Ge3Si11 [R3m], +0.5% uniaxial strain along [0001]
functional: revTPSS
V/N: 21 Å³ per atom

Pb3SnRu2O9 [P4/mmm], +1% biaxial strain in the (100) plane
functional: PET-OMat-S (machine-learned potential)
V/N: 13 Å³ per atom